Computed values

r²SCAN molecular dynamics gives the O knock-on in aluminum oxide Al2O3 (corundum structure, PKA coordinated by 4 Al, 190-atom supercell, T = 0 K, recoil away from a neighbor about 3° off that bond axis, 45° from the direction to a bonded neighbor, 60° from the c axis, impact parameter 1.0 Å with the O atom 4.5 Å ahead) (remark: this method missed its lab check in oxides; from the kinematics of one head-on collision with a free atom) an E_min of Xe ions to transfer Ed (any surviving defect) of 88.3 eV and a threshold electron energy for any lasting knock-on damage of 207 keV.

r²SCAN molecular dynamics gives the N knock-on in N4Si3 (beta-Si3N4 lattice, 182 atoms, 0 K, site with 3 Si nearest neighbours and on no triad axis, [-0.03 -0.1 0.13 1] knock-on at 60° to an outgoing bond vector, extrapolating to pass 0.3 Å from a Si site after 3.4 Å) (remark: not checked against measurements; from the kinematics of one head-on collision with a free atom) an E_min of Xe ions to transfer Ed (any surviving defect) of 154 eV and a threshold electron energy for any lasting knock-on damage of 271 keV.

r²SCAN molecular dynamics gives a recoiling Ge atom in Ge (Fd-3m) (bonded to 4 Ge, 144-atom cell at 0 K, kicked about 3° off [-1-1-1], 69° from pointing at a bonded neighbour, on a line that passes 2.1 Å from the Ge atom 4.2 Å ahead) (remark: not checked against measurements; from the kinematics of one head-on collision with a free atom) an E_min of Xe ions to transfer Ed (any surviving defect) of 10.4 eV and a threshold electron energy for any lasting knock-on damage of 253 keV.

r²SCAN molecular dynamics gives the Hf knock-on in hafnium oxide HfO2 (monoclinic baddeleyite structure, axes a < b < c, β = 99°, bonded to 7 O, 192-atom cell at 0 K, kicked along [1 0.27 -0.19], 39° from pointing at a bonded neighbour, on a line that passes 0.9 Å from the O atom 4.3 Å ahead) (remark: this method missed its lab check in oxides; may be off, as a trajectory didn't conserve energy well; the damage lies in a narrow window, as a stronger kick left none; from the kinematics of one head-on collision with a free atom) an E_min of Xe ions to transfer Ed (any surviving defect) of 11.7 eV and a threshold electron energy for any lasting knock-on damage of 588 keV.